Calculated properties

Calculations on LaTaON2 (space group Fmmm) with r2SCAN yield a ΔHf of -2.20 eV/atom. Calculations on thortveitite-type indium germanate (space group C2/m, monoclinic) with r2SCAN yield a density of 5.64 g/cc, an energy above the lowest-energy combination of other phases of 12 meV per atom and a crystal binding energy relative to isolated atoms of 4.75 eV/atom. Calculations on Sr5Ge2N6 (space group P212121, orthorhombic) with r2SCAN yield a calculated smallest direct gap of 2.19 eV. With the study of a defect (r2SCAN+rVV10, against HSE06's band edges), we obtain for Rh incorporated on the vanadium sublattice in V2O5 (vanadium pentoxide) (space group C2/m, monoclinic) a defect formation enthalpy at mid-gap EF under the growth conditions most favourable to the defect of 2.27 eV. With r2SCAN+rVV10, we obtain for BiScS3 (space group Pnma, orthorhombic) a calculated band-gap energy of 1.72 eV. With r2SCAN+rVV10, we obtain for B2 YZn a calculated band-gap energy of 0.00 eV. When YZn (Pm-3m) is measured, the band gap is 0 eV (a metal, no gap). Calculations on the (130) surface of Y4TiN5 (space group I4) with r2SCAN yield a WF of 1.85 eV. With HSE06, as a correction to r2SCAN+rVV10, we obtain for the Mg3MoO6(11-20) surface (space group R-3, rhombohedral) (remark: from the mean of two faces 0.6 eV apart; about 0.7 eV less on a face of like energy) a HSE06-calculated ionization energy (IE) of 7.54 eV and a HSE06 electron affinity of 3.70 eV. Calculations on a neutral N vacancy in Zr6ON5 (space group C2/m, monoclinic) (N-rich chemical potentials) with r2SCAN yield a formation energy of 3.46 eV. Calculations on the (001) face of MgSnO3 (magnesium metastannate) (space group Cmcm, orthorhombic) (atoms: as cut) with r2SCAN+rVV10 (remark: from the mean of two faces 1.9 eV apart) yield a semilocal IP of 5.85 eV and an electron affinity at the semilocal level of 3.01 eV. With r2SCAN, we obtain for La3Si2 (space group P4/mbm, tetragonal) a cell volume per atom of 28.3 Å3/atom. With HSE06, we obtain for Mg16Hf7MoO32 (space group C2/m, monoclinic) a calculated band-gap energy of 2.23 eV. With RPBE, we obtain for the Sc4O5(001) surface (space group I4/m, tetragonal) an adsorption energy of atomic hydrogen at the GGA-RPBE level of -0.44 eV. Calculations on the vanadium aluminum carbide MAX phase(0001) surface (space group P63/mmc, hexagonal) with the study of adsorption in the RPA (on RPBE's orbitals and structures) yield a RPA site-preference energy of CO (top minus best other site) of 0.53 eV. With r2SCAN+rVV10, we obtain for SrAl2Ge2 (space group P-3m1, trigonal) a particle elongation (Gibbs–Wulff construction) of 1.21, an equilibrium morphology flatness of 1, a weighted surface energy γ̄ (Wulff shape) of 0.76 J/m² and a formation energy E_f of 5 nm NPs of -0.342 eV/atom. With r2SCAN, we obtain for Ag8Zn3Sc4ZrF28 (space group P1, triclinic) a calculated band-gap energy of 2.28 eV. Calculations on SrPO3F (strontium monofluorophosphate) (space group P21/c, monoclinic) with HSE06 yield a net spin moment of 0.00 μ_B/atom. Calculations on the Sc6GeTe5(10-1) surface (space group C2/m, monoclinic) with r2SCAN yield a γ_surf of 0.47 J/m². Calculations on a neutral Al vacancy in ordered Ga0.25Al0.75P (space group P-43m, cubic) with r2SCAN yield a net moment change per monovacancy (ΔM_vac) of 3 μB. Calculations on the ordered Mg0.25Cd0.25Zn0.5O(010) surface (space group Pm, monoclinic) with r2SCAN yield a γ_surf of 1.10 J/m². Calculations on Ti6Tl2O (space group I4/mmm) with r2SCAN yield a cell volume per atom of 16.3 Å3/atom. With r2SCAN, we obtain for Fe3Al2Si (space group P-3m1, trigonal) a density of 6.17 g/cc, an energy above the lowest-energy combination of other phases of 66 meV per atom, a crystal binding energy relative to isolated atoms of 4.51 eV/atom and a density of states at the Fermi level of 0.46 per eV per atom. Calculations on Ti3Zn3C (space group Fd-3m, cubic) with r2SCAN yield a shear modulus G of 99 GPa and a Young's modulus of elasticity of 240 GPa. With r2SCAN, we obtain for Sr2La8ZrSi5O26 (space group P1, triclinic) a ΔHf of -3.54 eV/atom.